Calculations on Ba2YTaO6 in I4/m with r2SCAN yield a r²SCAN adhesion energy per unit area on aluminum (001) of 1.12 J m⁻².